Relaxed structures from a DFT study of these cases:
- V on Si's site with added H near the interface of nitrided SiO2 on the polar faces of 4H-SiC
- V on Si's site near the interface of nitrided SiO2 on the polar faces of 4H-SiC

They can include metastable forms and reference structures, such as a clean host or a free molecule. Learned potentials proposed many of the starting structures, and made any amorphous part.

A periodic cell (C83H4N13O62Si121V, charge -4), relaxed in r2SCAN:
284
Lattice="11.0972 0 0 -0.4268 11.089 0 -0.4669 -0.38 26.8402" pbc="T T T"
C 7.984 0.696 0.537
C 2.009 2.059 0.718
C 3.279 7.291 0.703
C 0.198 7.947 0.697
C 10.112 2.947 0.798
C 6.332 6.517 0.765
N 5.393 9.555 0.848
N 4.987 1.391 0.899
C 1.211 5.053 0.859
N 8.358 8.793 0.89
N 2.444 10.251 0.935
N 10.538 10.965 0.89
N 7.076 3.603 0.964
N 4.181 4.29 0.966
N 9.243 5.828 0.991
Si 9.719 1.141 1.307
Si 5.018 7.853 1.288
Si 1.989 8.552 1.343
Si 10.032 9.29 1.305
Si 7.076 10.028 1.272
Si 1.563 0.319 1.375
Si 6.673 1.876 1.364
Si 3.746 2.591 1.361
Si 0.745 3.334 1.433
Si 8.763 4.131 1.443
Si 5.834 4.781 1.441
Si 2.936 5.522 1.435
Si 8.041 7.083 1.41
Si 4.155 10.766 1.377
Si -0.166 6.243 1.476
C 1.57 0.381 3.248
C 9.674 1.132 3.212
C 6.702 1.862 3.244
C 4.987 7.779 3.204
C 1.989 8.496 3.23
C 10.119 9.238 3.207
C 7.124 10.031 3.191
C 3.707 2.592 3.252
C 0.739 3.335 3.293
C 8.823 4.09 3.299
C 5.845 4.835 3.298
C 2.872 5.565 3.296
C -0.131 6.294 3.317
C 7.966 7.055 3.276
C 4.138 10.737 3.251
Si 8.834 10.482 3.849
Si 6.272 0.145 3.86
Si 3.283 0.866 3.888
Si 0.294 1.599 3.882
Si 8.398 2.359 3.878
Si 5.428 3.095 3.897
Si 2.451 3.83 3.912
Si 10.535 4.568 3.91
Si 7.55 5.327 3.918
Si 4.577 6.065 3.903
Si 1.581 6.788 3.9
Si 9.678 7.541 3.904
Si 6.702 8.303 3.865
Si 3.702 9.016 3.865
Si 0.719 9.74 3.872
C 6.283 0.14 5.774
C 3.297 0.875 5.78
C 0.306 1.608 5.771
C 8.419 2.353 5.774
C 5.439 3.097 5.781
C 2.452 3.835 5.792
C 10.548 4.574 5.788
C 7.558 5.328 5.801
C 4.582 6.067 5.795
C 1.59 6.787 5.791
C 9.689 7.537 5.788
C 6.698 8.286 5.774
C 3.715 9.005 5.773
C 0.731 9.735 5.766
C 8.842 10.483 5.755
Si 1.587 0.37 6.402
Si 9.696 1.114 6.394
Si 6.714 1.861 6.41
Si 3.736 2.601 6.405
Si 0.732 3.34 6.396
Si 8.835 4.085 6.401
Si 5.853 4.826 6.423
Si 2.877 5.562 6.419
Si -0.127 6.305 6.407
Si 7.981 7.053 6.419
Si 4.996 7.789 6.425
Si 2.008 8.511 6.419
Si 10.122 9.258 6.41
Si 7.133 10.004 6.41
Si 4.148 10.733 6.415
C 1.587 0.367 8.277
C 9.69 1.112 8.267
C 6.709 1.867 8.298
C 3.745 2.606 8.271
C 0.725 3.35 8.262
C 8.826 4.094 8.276
C 5.846 4.826 8.314
C 2.878 5.56 8.302
C -0.134 6.312 8.286
C 7.98 7.051 8.313
C 4.992 7.784 8.32
C 2.004 8.505 8.306
C 10.122 9.259 8.294
C 7.13 9.999 8.307
C 4.144 10.73 8.306
Si 7.99 0.638 8.942
Si 4.998 1.369 8.943
Si 2.034 2.102 8.863
Si 10.097 2.84 8.865
Si 7.13 3.595 8.935
Si 1.159 5.095 8.895
Si 9.267 5.81 8.93
Si 8.421 8.781 8.949
Si -0.118 -0.104 8.956
Si 4.143 4.317 8.969
Si 6.272 6.552 8.951
Si 3.284 7.282 8.967
Si 0.294 8.031 8.95
Si 5.42 9.507 8.969
Si 2.432 10.227 8.972
C 2.059 2.228 10.659
C 10.082 2.848 10.717
C -0.171 -0.103 10.802
C 7.977 0.652 10.837
C 5.01 1.376 10.828
C 7.139 3.605 10.834
C 1.153 5.133 10.763
C 9.27 5.808 10.835
C 6.279 6.55 10.848
C 8.421 8.777 10.846
C 2.472 10.142 10.826
C 4.161 4.318 10.879
C 3.284 7.254 10.876
C 0.277 8.029 10.863
C 5.426 9.498 10.868
Si 0.732 3.353 11.151
Si 9.732 1.128 11.43
Si 6.694 1.874 11.44
Si 8.867 4.067 11.429
Si 7.992 7.058 11.436
Si 3.67 2.539 11.504
Si 5.86 4.824 11.476
Si 2.856 5.529 11.486
Si -0.122 6.3 11.479
Si 4.987 7.768 11.49
Si 1.989 8.504 11.487
Si 10.137 9.323 11.47
Si 7.127 10.01 11.454
Si 4.084 10.751 11.494
V 1.676 0.518 11.648
H 3.201 0.898 12.176
C 0.756 3.289 12.888
C 9.727 1.172 13.337
C 6.688 1.888 13.326
C 8.01 7.061 13.313
C 8.908 4.054 13.358
C 5.919 4.84 13.402
C 2.827 5.513 13.431
C -0.126 6.255 13.441
C 4.977 7.721 13.426
C 1.969 8.496 13.407
C 10.132 9.314 13.412
C 7.134 10.012 13.356
C 4.167 10.695 13.417
C 3.711 2.665 13.457
C 1.568 0.421 13.825
Si 8.42 2.356 13.916
Si 2.223 3.746 13.912
Si -0.36 4.377 13.887
Si 7.668 5.332 13.917
Si 8.832 10.558 13.94
Si 6.273 0.152 13.958
Si 3.325 0.895 14.026
Si 0.363 1.812 13.967
Si 5.436 3.141 14.004
Si 4.557 5.965 14.044
Si 9.69 7.588 13.954
Si 6.708 8.27 13.968
Si 3.694 8.983 13.952
Si 1.569 6.732 14.072
Si 0.724 9.77 14.147
C 0.728 3.375 15.209
H 6.726 8.255 15.454
O 8.432 2.203 15.573
O 7.934 5.443 15.553
O 3.504 8.88 15.591
O 8.61 10.735 15.6
N 6.366 0.408 15.719
O 3.727 0.991 15.685
O 4.562 5.68 15.705
N 9.524 7.744 15.691
N 5.463 3.117 15.786
N 1.622 6.741 15.886
N 0.751 9.361 15.906
Si 7.983 0.76 16.184
Si 5.134 1.475 16.306
H 0.702 3.384 16.3
Si 2.145 8.375 16.309
Si 8.98 6.299 16.431
Si 5.027 4.492 16.722
Si -0.608 8.721 16.736
O 10.327 5.407 16.762
Si 0.601 6.209 17.186
O 7.99 0.876 17.778
O 3.921 3.923 17.828
O 6.103 5.178 17.752
O 8.221 6.765 17.763
O 0.017 7.624 17.785
O 2.619 8.328 17.849
O 4.999 1.536 17.946
O 9.746 9.627 17.874
Si 6.871 6.357 18.523
O 1.154 5.612 18.632
Si 4.024 2.579 18.733
O 5.959 7.691 18.692
O 0.285 0.623 18.814
O 2.548 1.943 18.93
Si 10.008 10.45 19.224
Si 7.643 0.397 19.262
O 2.069 10.38 19.349
O 6.047 10.351 19.321
Si 2.48 8.815 19.356
Si 1.737 0.709 19.532
Si 5.546 8.852 19.739
O 9.015 -0.227 19.817
O 7.419 5.832 19.95
Si 0.673 6.362 20.022
O 3.958 8.789 20.013
O 7.406 1.741 20.131
O 10.127 6.222 20.129
O 1.447 7.813 20.121
O 4.596 2.816 20.226
O -0.374 9.801 20.571
Si 8.788 5.532 20.757
O 8.907 3.9 20.862
O 1.437 0.856 21.137
O 6.245 8.459 21.137
Si 7.901 2.712 21.338
O 1.162 5.637 21.396
Si 5.106 2.616 21.74
Si 0.217 10.685 21.822
O 6.529 3.388 21.896
O 5.434 1.075 22.144
O 8.556 6.139 22.225
O 7.61 10.421 22.167
O 8.637 1.839 22.488
Si 6.61 9.209 22.506
O 10.529 0.079 22.75
O 3.964 3.113 22.751
O 1.267 9.924 22.789
Si 8.971 0.338 23.012
Si 1.261 5.784 23.002
O 5.304 9.814 23.227
O 2.299 6.94 23.434
Si 5.288 0.245 23.534
O 1.821 4.379 23.54
Si 7.715 6.6 23.508
O 7.325 8.156 23.453
O 6.384 5.695 23.659
O -0.134 6.117 23.728
O 3.724 0.238 23.854
Si 3.164 3.658 24.044
Si 2.039 10.375 24.158
O 8.628 0.008 24.566
O 4.565 7.308 24.606
O 6.164 0.865 24.753
O 4.189 4.675 24.762
Si 5.278 5.865 24.826
O 8.622 6.527 24.813
Si 2.975 7.526 24.782
O 2.586 9.071 24.901
O 2.622 2.526 25.049
O 1.496 0.142 25.102
Si 10.112 6.041 25.118
O -0.069 2.149 25.192
O 8.271 2.362 25.323
O 9.97 4.453 25.43
Si 7.616 0.859 25.545
Si 1.401 1.653 25.706
Si 9.727 2.902 25.84
O 2.529 6.711 26.104
O -0.295 7.145 26.108
O 6.1 5.898 26.194
H 0.795 4.681 26.609

A periodic cell (C83H4N13O62Si121V, charge -4), relaxed in r2SCAN:
284
Lattice="11.0972 0 0 -0.4268 11.089 0 -0.4669 -0.38 26.8402" pbc="T T T"
C 7.984 0.701 0.537
C 2.013 2.064 0.716
C 3.284 7.295 0.702
C 0.202 7.953 0.696
C 10.116 2.952 0.797
C 6.335 6.524 0.765
N 5.396 9.563 0.85
N 4.993 1.394 0.901
C 1.212 5.06 0.859
N 8.363 8.798 0.887
N 2.445 10.255 0.934
N 10.539 10.971 0.892
N 7.08 3.612 0.96
N 4.184 4.295 0.966
N 9.246 5.833 0.992
Si 9.721 1.148 1.31
Si 5.021 7.86 1.29
Si 1.992 8.555 1.343
Si 10.037 9.294 1.305
Si 7.084 10.027 1.268
Si 1.567 0.326 1.375
Si 6.678 1.89 1.362
Si 3.75 2.595 1.363
Si 0.75 3.339 1.431
Si 8.767 4.135 1.441
Si 5.837 4.787 1.441
Si 2.938 5.527 1.436
Si 8.046 7.088 1.412
Si 4.151 10.769 1.375
Si -0.162 6.25 1.477
C 1.575 0.386 3.247
C 9.677 1.137 3.211
C 6.705 1.867 3.24
C 4.99 7.782 3.203
C 1.991 8.502 3.23
C 10.123 9.243 3.208
C 7.128 10.036 3.187
C 4.142 10.741 3.249
C 3.709 2.598 3.25
C 0.742 3.34 3.291
C 8.825 4.096 3.297
C 5.85 4.839 3.298
C 2.876 5.57 3.296
C -0.127 6.298 3.318
C 7.971 7.062 3.277
Si 6.277 0.151 3.863
Si 3.287 0.873 3.887
Si 0.298 1.605 3.882
Si 8.401 2.364 3.877
Si 5.429 3.099 3.898
Si 2.454 3.835 3.913
Si 10.538 4.573 3.913
Si 7.554 5.334 3.92
Si 4.58 6.069 3.907
Si 1.585 6.793 3.902
Si 9.683 7.547 3.908
Si 6.704 8.307 3.867
Si 3.706 9.02 3.865
Si 0.722 9.746 3.874
Si 8.839 10.489 3.851
C 6.291 0.146 5.769
C 3.3 0.88 5.777
C 0.308 1.614 5.768
C 8.42 2.361 5.77
C 5.441 3.102 5.781
C 2.454 3.84 5.791
C 10.55 4.579 5.788
C 7.561 5.335 5.801
C 4.585 6.072 5.795
C 1.594 6.793 5.792
C 9.693 7.545 5.792
C 6.701 8.292 5.774
C 3.72 9.011 5.77
C 0.735 9.74 5.767
C 8.846 10.489 5.753
Si 1.59 0.376 6.402
Si 9.696 1.123 6.391
Si 6.717 1.868 6.411
Si 3.737 2.606 6.409
Si 0.735 3.344 6.4
Si 8.837 4.092 6.403
Si 5.855 4.831 6.427
Si 2.88 5.567 6.424
Si -0.123 6.309 6.411
Si 7.985 7.06 6.425
Si 5 7.793 6.427
Si 2.014 8.516 6.421
Si 10.125 9.267 6.418
Si 7.139 10.009 6.412
Si 4.157 10.741 6.406
C 1.593 0.371 8.272
C 9.69 1.123 8.258
C 6.711 1.873 8.299
C 3.743 2.609 8.273
C 0.728 3.351 8.261
C 8.829 4.1 8.275
C 5.849 4.83 8.314
C 2.881 5.563 8.302
C -0.128 6.315 8.284
C 7.985 7.057 8.315
C 4.996 7.787 8.319
C 2.012 8.51 8.307
C 10.127 9.27 8.302
C 7.137 10.004 8.306
C 4.161 10.739 8.289
Si 7.993 0.643 8.943
Si 5 1.376 8.943
Si 2.034 2.1 8.883
Si 10.1 2.847 8.866
Si 7.134 3.6 8.938
Si 1.163 5.093 8.9
Si 9.272 5.815 8.934
Si 2.456 10.236 8.939
Si -0.119 -0.084 8.956
Si 4.145 4.32 8.973
Si 6.276 6.555 8.955
Si 3.288 7.282 8.979
Si 0.299 8.032 8.957
Si 8.428 8.786 8.962
Si 5.428 9.509 8.962
C 2.055 2.142 10.677
C 10.085 2.852 10.715
C 10.895 -0.067 10.792
C 7.967 0.655 10.838
C 5.002 1.377 10.834
C 7.142 3.607 10.834
C 1.158 5.103 10.763
C 9.273 5.809 10.836
C 6.283 6.552 10.849
C 2.556 10.128 10.788
C 4.16 4.308 10.877
C 3.279 7.252 10.881
C 0.283 8.005 10.854
C 8.437 8.782 10.852
C 5.436 9.493 10.863
Si 0.752 3.303 11.152
Si 9.716 1.149 11.424
Si 6.688 1.881 11.441
Si 8.87 4.071 11.431
Si 7.998 7.064 11.44
Si 3.639 2.525 11.492
Si 5.859 4.824 11.475
Si 2.854 5.523 11.486
Si -0.113 6.284 11.48
Si 4.98 7.76 11.492
Si 1.969 8.525 11.523
Si 10.188 9.34 11.502
Si 7.142 10.007 11.457
Si 4.146 10.755 11.488
V 1.729 0.27 11.664
H 0.782 9.869 12.184
C 0.747 3.299 12.889
C 9.72 1.173 13.338
C 6.679 1.888 13.325
C 8 7.052 13.318
C 3.691 2.633 13.422
C 8.904 4.053 13.357
C 5.91 4.832 13.399
C 2.829 5.494 13.434
C -0.127 6.25 13.447
C 4.978 7.72 13.427
C 1.991 8.445 13.439
C 10.087 9.295 13.437
C 7.119 10.014 13.356
C 4.138 10.703 13.396
C 1.57 0.428 13.818
Si 8.413 2.358 13.917
Si 2.219 3.734 13.905
Si -0.365 4.379 13.888
Si 7.661 5.325 13.919
Si 8.817 10.554 13.95
Si 6.256 0.153 13.954
Si 3.306 0.899 14.021
Si 0.364 1.822 13.954
Si 5.416 3.134 13.991
Si 4.554 5.961 14.044
Si 9.676 7.577 13.965
Si 6.704 8.268 13.97
Si 3.694 8.974 13.963
Si 1.575 6.709 14.086
Si 0.719 9.752 14.078
C 0.713 3.355 15.209
H 6.722 8.259 15.456
O 8.411 2.209 15.574
O 7.934 5.43 15.556
O 3.512 8.897 15.604
O 8.588 10.743 15.605
N 6.346 0.411 15.714
O 3.709 0.986 15.675
O 4.567 5.69 15.708
N 9.518 7.727 15.701
N 5.432 3.115 15.775
N 1.628 6.731 15.895
N 0.745 9.353 15.884
Si 7.961 0.766 16.183
Si 5.113 1.475 16.3
H 0.687 3.355 16.3
Si 2.138 8.383 16.298
Si 8.981 6.283 16.439
Si 5.016 4.493 16.719
Si -0.601 8.714 16.727
O 10.331 5.395 16.772
Si 0.603 6.205 17.192
O 7.966 0.883 17.778
O 3.908 3.926 17.826
O 6.096 5.163 17.756
O 8.219 6.742 17.772
O 0.015 7.618 17.787
O 2.607 8.334 17.844
O 4.979 1.536 17.94
O 9.75 9.624 17.866
Si 6.864 6.344 18.526
O 1.155 5.608 18.64
Si 4.012 2.582 18.731
O 5.955 7.68 18.693
O 0.278 0.624 18.816
O 2.536 1.949 18.936
Si 10.004 10.445 19.216
Si 7.634 0.392 19.259
O 6.039 10.345 19.319
Si 2.472 8.817 19.35
O 2.064 10.383 19.354
Si 1.729 0.71 19.534
Si 5.538 8.845 19.735
O 9.008 -0.235 19.806
O 7.41 5.826 19.958
Si 0.669 6.365 20.022
O 3.951 8.785 20.008
O 7.4 1.732 20.136
O 10.123 6.221 20.132
O 1.441 7.816 20.123
O 4.592 2.817 20.223
O -0.383 9.8 20.57
Si 8.785 5.527 20.756
O 8.905 3.895 20.86
O 1.428 0.856 21.139
O 6.236 8.457 21.136
Si 7.899 2.708 21.337
O 1.158 5.641 21.398
Si 5.104 2.617 21.735
Si 0.21 10.682 21.819
O 6.527 3.386 21.895
O 5.428 1.076 22.143
O 8.558 6.13 22.229
O 7.606 10.421 22.163
O 8.634 1.839 22.49
Si 6.606 9.208 22.502
O 3.964 3.118 22.75
O 10.525 0.075 22.753
O 1.262 9.922 22.789
Si 8.967 0.336 23.009
Si 1.261 5.787 23.002
O 5.305 9.816 23.231
O 2.303 6.94 23.435
O 7.325 8.156 23.447
Si 5.285 0.247 23.533
O 1.82 4.382 23.543
Si 7.716 6.601 23.506
O 6.385 5.696 23.662
O -0.131 6.124 23.732
O 3.721 0.238 23.854
Si 3.165 3.662 24.042
Si 2.034 10.375 24.155
O 8.623 0.007 24.565
O 4.567 7.313 24.613
O 6.159 0.87 24.754
O 4.189 4.679 24.763
Si 5.279 5.869 24.828
O 8.622 6.535 24.814
Si 2.976 7.529 24.781
O 2.582 9.072 24.902
O 2.625 2.529 25.049
O 1.496 0.145 25.103
Si 10.112 6.046 25.118
O -0.067 2.155 25.191
O 8.273 2.362 25.325
O 9.968 4.458 25.431
Si 7.612 0.861 25.54
Si 1.404 1.657 25.702
Si 9.729 2.906 25.838
O 2.531 6.714 26.106
O -0.294 7.149 26.109
O 6.102 5.902 26.195
H 0.795 4.689 26.61

A periodic cell (C83H4N13O62Si121V, charge -3, net moment 1 μB), relaxed in r2SCAN:
284
Lattice="11.0972 0 0 -0.4268 11.089 0 -0.4669 -0.38 26.8402" pbc="T T T"
C 7.987 0.701 0.538
C 2.017 2.061 0.716
C 3.285 7.293 0.701
C 0.205 7.95 0.692
C 10.121 2.948 0.796
C 6.337 6.521 0.762
N 4.996 1.389 0.906
C 1.214 5.058 0.859
N 8.368 8.793 0.887
N 5.399 9.563 0.853
N 2.449 10.252 0.935
N 10.542 10.971 0.893
N 7.085 3.61 0.961
N 4.187 4.291 0.967
N 9.248 5.83 0.994
Si 9.723 1.143 1.308
Si 5.023 7.858 1.287
Si 1.993 8.554 1.34
Si 10.042 9.291 1.303
Si 7.089 10.022 1.264
Si 1.571 0.322 1.371
Si 6.679 1.891 1.358
Si 3.753 2.593 1.363
Si 0.755 3.337 1.429
Si 8.77 4.136 1.438
Si 5.84 4.783 1.439
Si 2.94 5.522 1.433
Si 8.048 7.083 1.409
Si 4.15 10.766 1.371
Si -0.16 6.249 1.473
C 1.576 0.382 3.247
C 9.68 1.135 3.21
C 6.707 1.864 3.239
C 4.992 7.779 3.2
C 1.992 8.5 3.229
C 10.125 9.24 3.207
C 7.129 10.033 3.184
C 4.142 10.738 3.249
C 3.711 2.595 3.252
C 0.744 3.337 3.29
C 8.828 4.093 3.296
C 5.852 4.836 3.298
C 2.879 5.568 3.294
C -0.124 6.293 3.316
C 7.974 7.059 3.276
Si 8.839 10.486 3.848
Si 6.278 0.147 3.865
Si 3.287 0.871 3.889
Si 0.299 1.603 3.884
Si 8.402 2.36 3.88
Si 5.429 3.096 3.897
Si 2.454 3.832 3.914
Si 10.542 4.568 3.916
Si 7.555 5.331 3.92
Si 4.582 6.067 3.907
Si 1.588 6.79 3.904
Si 9.685 7.542 3.905
Si 6.704 8.303 3.865
Si 3.708 9.015 3.865
Si 0.722 9.743 3.874
C 8.841 10.484 5.75
C 6.286 0.142 5.77
C 3.296 0.876 5.779
C 0.305 1.61 5.77
C 8.414 2.357 5.771
C 5.438 3.098 5.78
C 2.451 3.837 5.792
C 10.549 4.573 5.792
C 7.559 5.33 5.8
C 4.582 6.068 5.794
C 1.591 6.791 5.792
C 9.69 7.538 5.787
C 6.698 8.287 5.772
C 3.716 9.007 5.77
C 0.731 9.738 5.767
Si 1.586 0.372 6.406
Si 9.691 1.119 6.388
Si 6.712 1.863 6.412
Si 3.735 2.602 6.407
Si 0.735 3.339 6.405
Si 8.835 4.088 6.404
Si 5.854 4.828 6.423
Si 2.877 5.565 6.422
Si -0.126 6.305 6.411
Si 7.982 7.055 6.422
Si 4.996 7.79 6.425
Si 2.011 8.514 6.423
Si 10.121 9.259 6.411
Si 7.135 10.004 6.41
Si 4.152 10.736 6.407
C 1.589 0.369 8.278
C 9.684 1.12 8.252
C 6.708 1.869 8.302
C 3.744 2.607 8.271
C 0.732 3.345 8.272
C 8.827 4.096 8.275
C 5.849 4.827 8.311
C 2.879 5.562 8.3
C -0.131 6.311 8.283
C 7.983 7.051 8.312
C 4.994 7.783 8.317
C 2.009 8.509 8.307
C 10.122 9.26 8.29
C 7.136 9.999 8.304
C 4.156 10.734 8.29
Si -0.131 -0.097 8.934
Si 7.99 0.638 8.938
Si 4.996 1.369 8.939
Si 2.041 2.094 8.892
Si 10.098 2.843 8.866
Si 7.132 3.597 8.936
Si 1.161 5.094 8.9
Si 9.27 5.812 8.934
Si 4.144 4.323 8.957
Si 6.275 6.553 8.951
Si 3.284 7.284 8.976
Si 0.296 8.03 8.954
Si 8.425 8.778 8.96
Si 5.427 9.504 8.957
Si 2.451 10.233 8.958
C 2.074 2.174 10.693
C 10.085 2.85 10.715
C 10.846 -0.1 10.764
C 7.963 0.648 10.836
C 4.989 1.371 10.839
C 7.138 3.602 10.832
C 1.155 5.117 10.764
C 9.269 5.806 10.836
C 6.279 6.548 10.847
C 0.28 8.01 10.849
C 2.543 10.154 10.799
C 4.163 4.33 10.868
C 3.277 7.259 10.879
C 8.43 8.769 10.851
C 5.444 9.485 10.86
Si 0.75 3.326 11.155
Si 9.699 1.148 11.422
Si 6.686 1.876 11.442
Si 8.869 4.07 11.432
Si 7.994 7.058 11.441
Si 3.681 2.595 11.46
Si 5.866 4.828 11.476
Si 2.847 5.54 11.487
Si -0.118 6.293 11.481
Si 4.979 7.755 11.492
Si 1.968 8.548 11.511
Si 10.179 9.327 11.504
Si 7.144 9.996 11.457
Si 4.146 10.72 11.465
V 1.57 0.342 11.635
H 0.756 9.89 12.194
C 0.736 3.303 12.89
C 9.726 1.171 13.341
C 6.682 1.886 13.322
C 7.995 7.049 13.317
C 3.685 2.602 13.404
C 8.9 4.053 13.357
C 5.903 4.829 13.399
C 2.828 5.492 13.435
C -0.13 6.256 13.445
C 4.974 7.723 13.426
C 1.987 8.45 13.425
C 10.076 9.296 13.437
C 7.111 10.013 13.356
C 4.123 10.714 13.389
C 1.578 0.449 13.822
Si 8.415 2.358 13.918
Si 2.21 3.734 13.898
Si -0.37 4.389 13.892
Si 7.658 5.324 13.926
Si 6.252 0.157 13.952
Si 0.365 1.835 13.974
Si 5.418 3.126 13.987
Si 4.551 5.965 14.047
Si 9.67 7.579 13.971
Si 6.702 8.265 13.973
Si 3.683 8.974 13.956
Si 8.813 10.551 13.953
Si 3.313 0.889 14.103
Si 1.571 6.717 14.088
Si 0.719 9.759 14.056
C 0.712 3.369 15.213
H 6.717 8.257 15.457
O 8.41 2.206 15.572
O 7.935 5.429 15.557
O 3.504 8.912 15.594
O 8.585 10.742 15.604
N 6.343 0.414 15.712
O 3.709 0.99 15.722
O 4.563 5.69 15.706
N 9.51 7.732 15.701
N 5.421 3.119 15.767
N 1.631 6.741 15.89
N 0.738 9.36 15.868
Si 7.962 0.764 16.188
Si 5.13 1.485 16.322
H 0.694 3.374 16.303
Si 2.131 8.396 16.296
Si 8.983 6.285 16.443
Si 5.016 4.499 16.723
Si -0.605 8.724 16.722
O 10.337 5.401 16.762
Si 0.605 6.214 17.191
O 7.959 0.885 17.779
O 3.91 3.929 17.826
O 6.103 5.165 17.751
O 8.224 6.741 17.776
O 0.017 7.628 17.778
O 2.604 8.349 17.838
O 9.75 9.634 17.86
O 5.002 1.555 17.954
Si 6.869 6.343 18.531
O 1.158 5.615 18.634
Si 4.02 2.594 18.744
O 5.961 7.679 18.692
O 0.29 0.626 18.811
O 2.55 1.949 18.939
Si 10.012 10.451 19.214
Si 7.637 0.393 19.266
O 6.046 10.343 19.321
Si 2.476 8.82 19.351
O 2.075 10.387 19.361
Si 1.738 0.713 19.538
Si 5.543 8.843 19.736
O 9.017 -0.224 19.804
O 7.414 5.819 19.96
Si 0.675 6.365 20.023
O 3.956 8.78 20.003
O 7.402 1.734 20.141
O 10.129 6.219 20.132
O 1.444 7.817 20.118
O 4.599 2.836 20.232
O -0.376 9.802 20.565
Si 8.792 5.524 20.757
O 8.914 3.893 20.863
O 1.431 0.859 21.142
O 6.239 8.453 21.138
Si 7.907 2.708 21.341
O 1.169 5.639 21.397
Si 5.113 2.623 21.743
Si 0.215 10.681 21.817
O 6.538 3.386 21.906
O 5.43 1.078 22.144
O 8.563 6.13 22.229
O 7.609 10.42 22.162
O 8.643 1.837 22.494
Si 6.61 9.207 22.501
O 10.531 0.067 22.756
O 3.975 3.12 22.76
O 1.267 9.92 22.788
Si 8.974 0.333 23.006
Si 1.271 5.784 23
O 5.308 9.816 23.232
O 2.316 6.934 23.438
Si 5.286 0.245 23.53
O 1.823 4.379 23.548
Si 7.72 6.602 23.503
O 7.329 8.157 23.451
O 6.387 5.699 23.663
O -0.122 6.125 23.73
O 3.724 0.235 23.86
Si 3.171 3.664 24.047
Si 2.037 10.371 24.154
O 8.627 0.007 24.565
O 4.574 7.317 24.635
O 6.158 0.868 24.757
O 4.191 4.683 24.774
Si 5.284 5.869 24.829
O 8.626 6.532 24.814
Si 2.981 7.528 24.783
O 2.579 9.068 24.908
O 1.5 0.141 25.107
O 2.633 2.53 25.059
Si 10.117 6.047 25.11
O -0.062 2.155 25.195
O 8.274 2.363 25.33
O 9.974 4.46 25.438
Si 7.612 0.861 25.53
Si 1.41 1.654 25.697
Si 9.731 2.907 25.832
O 2.531 6.712 26.11
O -0.291 7.148 26.11
O 6.113 5.894 26.198
H 0.797 4.686 26.61
